Simulation summary

YMnIr (Imma) by r²SCAN -> inverse absorption coefficient α⁻¹ at 30.4 nm from time-dependent density functional theory 13.8 nm, inverse absorption coefficient α⁻¹ at 58.4 nm from time-dependent density functional theory 11.5 nm, reflectivity at 30.4 nm (TDDFT) 1.92 %, reflectivity at 58.4 nm (TDDFT) 5.5 %
CaHgSn (P6$_3$mc) by r²SCAN -> inverse absorption coefficient α⁻¹ at 30.4 nm from time-dependent density functional theory 13.8 nm, inverse absorption coefficient α⁻¹ at 58.4 nm from time-dependent density functional theory 41.4 nm, reflectivity at 30.4 nm (TDDFT) 0.94 %, reflectivity at 58.4 nm (TDDFT) 0.30 %